First-principles data

With scalar-relativistic r²SCAN, we obtain for an isolated system of one neutral vanadium atom and one neutral tellurium atom (lowest electronic state found) an energy of the next electron configuration found above the lowest (1.2 Å apart) of 0.72 eV, an energy of the next electron configuration found above the lowest (1.3 Å apart) of 0.28 eV, an energy of the next electron configuration found above the lowest (1.4 Å apart) of 0.05 eV, an energy of the next electron configuration found above the lowest (1.5 Å apart) of 0.33 eV, an energy of the next electron configuration found above the lowest (1.6 Å apart) of 0.82 eV and an energy of the next electron configuration found above the lowest (1.8 Å apart) of 0.39 eV.